Calculated properties

We ran r2SCAN+rVV10 on GeLa₄Se₂Si in Imma and found that its absorption cross section per unit volume of a small sphere in water from 400 to 700 nm is 14 μm²/μm³ and its absorption cross section per unit volume of a small sphere in water from 700 to 1350 nm is 7.7 μm²/μm³.

We ran r²SCAN on B₄Ba₂Pd₅ in C2/m and found that its absorption cross section per unit volume of a small sphere in water from 400 to 700 nm is 15 μm²/μm³ and its absorption cross section per unit volume of a small sphere in water from 700 to 1350 nm is 7.4 μm²/μm³.

When Ti5NbC3 in C2/m is calculated with r²SCAN, the absorption cross section per unit volume of a small sphere in water from 400 to 700 nm is 13 μm²/μm³ and the absorption cross section per unit volume of a small sphere in water from 700 to 1350 nm is 6.6 μm²/μm³.

When CaPdSn₄ in Cmmm is calculated with r²SCAN, the absorption cross section per unit volume of a small sphere in water from 400 to 700 nm is 18 μm²/μm³ and the absorption cross section per unit volume of a small sphere in water from 700 to 1350 nm is 3.6 μm²/μm³.

We ran r²SCAN on Mn₂RuTi₃ in P4/mmm and found that its absorption cross section per unit volume of a small sphere in water from 400 to 700 nm is 10 μm²/μm³ and its absorption cross section per unit volume of a small sphere in water from 700 to 1350 nm is 5.4 μm²/μm³.

When B2 CdGd is calculated with r²SCAN, the absorption cross section per unit volume of a small sphere in water from 400 to 700 nm is 22 μm²/μm³ and the absorption cross section per unit volume of a small sphere in water from 700 to 1350 nm is 6.7 μm²/μm³.

We ran r2SCAN+rVV10 on Hg2TeSe in I-42d and found that its absorption cross section per unit volume of a small sphere in water from 400 to 700 nm is 13 μm²/μm³ and its absorption cross section per unit volume of a small sphere in water from 700 to 1350 nm is 2.8 μm²/μm³.

We ran r²SCAN on Pd₂RhY₃ in P4/mmm and found that its absorption cross section per unit volume of a small sphere in water from 400 to 700 nm is 29 μm²/μm³ and its absorption cross section per unit volume of a small sphere in water from 700 to 1350 nm is 7.2 μm²/μm³.

When CuHf₂Zn in Amm2 is calculated with r²SCAN, the absorption cross section per unit volume of a small sphere in water from 400 to 700 nm is 23 μm²/μm³ and the absorption cross section per unit volume of a small sphere in water from 700 to 1350 nm is 6.4 μm²/μm³.

We ran r²SCAN on GeNdRu in P4/nmm and found that its absorption cross section per unit volume of a small sphere in water from 400 to 700 nm is 15 μm²/μm³ and its absorption cross section per unit volume of a small sphere in water from 700 to 1350 nm is 6.8 μm²/μm³.

When U2Ga3Al in P63/mmc is calculated with r²SCAN, the absorption cross section per unit volume of a small sphere in water from 400 to 700 nm is 11 μm²/μm³ and the absorption cross section per unit volume of a small sphere in water from 700 to 1350 nm is 3.9 μm²/μm³.

When IrLa₂P₄Rh₃ in P4̄m2 is calculated with r²SCAN, the absorption cross section per unit volume of a small sphere in water from 400 to 700 nm is 15 μm²/μm³ and the absorption cross section per unit volume of a small sphere in water from 700 to 1350 nm is 6.2 μm²/μm³.

We ran r²SCAN on EuLa₂Si₂ in P4/mbm and found that its absorption cross section per unit volume of a small sphere in water from 400 to 700 nm is 17 μm²/μm³ and its absorption cross section per unit volume of a small sphere in water from 700 to 1350 nm is 5.1 μm²/μm³.

We ran r²SCAN on Bi₂Ni₂Pr in P4/nmm and found that its absorption cross section per unit volume of a small sphere in water from 400 to 700 nm is 17 μm²/μm³ and its absorption cross section per unit volume of a small sphere in water from 700 to 1350 nm is 6.4 μm²/μm³.

When In₃IrLa₃Sn₂ in P6̄2m is calculated with r²SCAN, the absorption cross section per unit volume of a small sphere in water from 400 to 700 nm is 11 μm²/μm³ and the absorption cross section per unit volume of a small sphere in water from 700 to 1350 nm is 3.5 μm²/μm³.

When Mn₅Nb₆Ru in Immm is calculated with r²SCAN, the absorption cross section per unit volume of a small sphere in water from 400 to 700 nm is 7.1 μm²/μm³ and the absorption cross section per unit volume of a small sphere in water from 700 to 1350 nm is 2.5 μm²/μm³.